[DD-r2SCANH] zinc-blende cadmium(II) telluride, at 2 GPa: calculated E_gap = 1.8 eV; vs observed: CdTe (cubic, F-43m) at ambient pressure: band gap 1.45 eV
[HSE06] Sr2PtO4 in Cmmm, on the lattice of Ca2PtO4: calculated E_gap = 2.5 eV
[DD-r2SCANH] Hf₂PtS₄Se₂ in P3m1, trigonal: calculated E_gap = 1.3 eV
[HISS] Hf3CuAl3Si2 in P-62m: calculated E_gap = 0.0 eV